compound	system	method	remark	result
clean β-Ga2O3(010) slab	ordered monolayer of the carboxylic acid C13H26O2 (R-COOH → RCOO* + H*, R = dodecyl, H* on a surface anion)	r²SCAN+rVV10 on rev-vdW-DF2 geometries	not checked against measurements; the uncoated surface has a lower, rebuilt form; a small difference, which magnifies errors	reaction energy per additional molecule as coverage goes from 1.46 to 2.91 nm⁻² (negative if favourable) -3.0 eV; reaction energy per additional molecule as coverage goes from 2.91 to 4.37 nm⁻² (negative if favourable) -3.3 eV
clean wz-ZnO(10-10) surface	ordered monolayer of the phosphonic acid C6H7O3P (R-PO(OH)2 → RPO3H* + H*, R = phenyl, H* on a surface anion)	BEEF-vdW on rev-vdW-DF2 geometries	not checked against measurements; a small difference, which magnifies errors; at one density or more, protons moved, so the layer isn't quite the equation's product	reaction energy per additional molecule as coverage goes from 2.39 to 2.98 nm⁻² (negative if favourable) -3.0 eV; reaction energy per additional molecule as coverage goes from 2.98 to 3.98 nm⁻² (negative if favourable) -1.5 eV